First-principles data

1. scandium(III) selenide (Sc2Se3) [C2/c]: HSE06 calculated direct gap E_g,dir 1.647 eV; vs measured: Sc2Se3 (Fddd): band gap 2.13 eV
2. Zn3Mg3S5Se [P3m1]: LDA calculated direct gap E_g,dir 1.558 eV
3. CIN [R3m], at 1 GPa: HSE06+D3 calculated direct gap E_g,dir 5.737 eV
4. Al4SiGe3P4 [Cm], (001) in-plane biaxial strain of -2%: PBEsol+D3 calculated direct gap E_g,dir 0.765 eV
5. PbLiSb [P4/nmm]: mBEEF calculated direct gap E_g,dir 0.714 eV
6. GaCdSbSe [R3m], (0001)-plane biaxial strain: -3%, cell clamped out of plane: r2SCAN0 calculated direct gap E_g,dir 1.842 eV
7. Ba3OS2 [P-3m1], ε_[1-100] = +1.6%, uniaxial: HSE06 calculated direct gap E_g,dir 3.209 eV, E_strain 0.862 meV/atom, axial stress under uniaxial loading (tensile positive) 0.596 GPa
8. Sc7YSr4O16 [Pm], external pressure of 4 GPa: HSE06 calculated direct gap E_g,dir 5.176 eV
9. ZnSiN2 [R3m]: PBEsol0 calculated direct gap E_g,dir 2.760 eV
10. BS [Fmm2], on the lattice of BSe: HSE06+D3 calculated direct gap E_g,dir 3.695 eV
11. scheelite-type LuVO4 [I41/a], +4.5% shear strain between [100] and [001]: DD-RSH-CAM+SOC calculated direct gap E_g,dir 5.518 eV; vs measured: unstrained LuVO4 (I41/amd): band gap 3.8 eV (single crystal)
12. Ba3HgN2O [P4/mmm]: HSE06 calculated direct gap E_g,dir 0.990 eV, G_VRH 31.34 GPa, Hill-averaged Young's modulus 80.28 GPa, elastic tensor component C11 92.58 GPa, elastic tensor component C12 30.13 GPa, elastic tensor component C13 40.73 GPa